{"compound": "Al(CH2CHCH2)I2 adspecies on the Al termination of NiAl(100)", "method": "detailed balance with unit sticking on r2SCAN+rVV10//rev-vdW-DF2", "remark": "the same calculation in rev-vdW-DF2 missed its lab check on binding energies", "log10(kd/s⁻¹) for desorption at 200 °C": -22.0, "log10(kd/s⁻¹) for desorption at 300 °C": -14.8, "log10(kd/s⁻¹) for desorption at 400 °C": -9.7}
{"compound": "CH3CCH on aluminum-terminated D0₂₃-structured ZrAl3(110)", "method": "detailed balance with unit sticking on optB88-vdW//rev-vdW-DF2", "remark": "the same calculation in rev-vdW-DF2 missed its lab check on binding energies", "log10(kd/s⁻¹) for desorption at 200 °C": -6.9, "log10(kd/s⁻¹) for desorption at 300 °C": -2.7, "log10(kd/s⁻¹) for desorption at 400 °C": 0.3}
{"compound": "Cu(acac)2 adsorbed on Al-terminated θ-CuAl2(001)", "system": "acac: acetylacetonate", "method": "detailed balance with unit sticking on optB88-vdW//rev-vdW-DF2", "remark": "the same calculation in rev-vdW-DF2 missed its lab check on binding energies; the surface itself rearranges", "log10(kd/s⁻¹) for desorption at 200 °C": -32.6, "log10(kd/s⁻¹) for desorption at 300 °C": -23.4, "log10(kd/s⁻¹) for desorption at 400 °C": -17.0}
{"compound": "Al(CH3CH(CH2)CH3)3* on Al-terminated Ni2Al3(10-11)", "method": "detailed balance with unit sticking on r2SCAN+rVV10//rev-vdW-DF2", "remark": "the same calculation in rev-vdW-DF2 missed its lab check on binding energies; some starts fell apart, so it may be short-lived", "log10(kd/s⁻¹) for desorption at 200 °C": 2.2, "log10(kd/s⁻¹) for desorption at 300 °C": 5.1, "log10(kd/s⁻¹) for desorption at 400 °C": 7.1}